r2SCAN run on lithium iridium hydride (Li₄IrH₃) in P6̄m2, #187 finished: E(lowest non-FM order) − E(FM) = 1 meV per magnetic atom